First-principles data

| Crystal | Case | Method | Remark | Result |
|---|---|---|---|---|
| a-AlN | reaction Al-N + HF → Al-F + H-N of one molecule with one Al-N bond, at one 1.99 Å bond picked as typical, with the attacked Al bonded to 4 N, and the leaving N to 4 Al at angles of 102°, 103° and 126° to the bond, in the product | r²SCAN+rVV10 | a learned potential made the glass; other bonds change too; the molecule falls apart with no barrier | Bader charge of the attacked Al 2.43 e; Bader charge of the leaving N -1.96 e; Bader charge of the molecule's F -0.94 e; Bader charge of the transferred H 0.30 e |
| a-Zr2Al2O7 | reaction Al-O + HF → Al-F + H-O of one molecule with one Al-O bond, at one 2 Å bond picked as typical, with the attacked Al bonded to 6 O, and the leaving O to 2 Al and 1 Zr at angles of 98° and 126° to the bond, before the molecule comes | r²SCAN+rVV10 | a learned potential made the glass | Bader charge of the attacked Al 2.52 e; Bader charge of the leaving O -1.55 e |